formula, symmetry, theory, "⟨d_NN⟩ (Cl site, 2-fold coordination) [Å]"
LaSeO3Cl, "P21/m, #11", DFT-HSE06, 2.859